compound  symmetry  theory  remark  result
InSnBi  R3m  r²SCAN+rVV10  metallic, and in good metals electrons carry most of the heat  bulk over shear modulus 2.26; longitudinal sound speed 2.57 km/s; transverse sound speed 1.36 km/s; mean sound speed 1.52 km/s; Debye temperature 144 K; minimum lattice thermal conductivity 0.30 W/(m K)
tricopper silicide  I4/mmm  r²SCAN  -  nearest neighbours (Cu–Cu) 2.54 Å; nearest neighbours (Cu–Si) 2.54 Å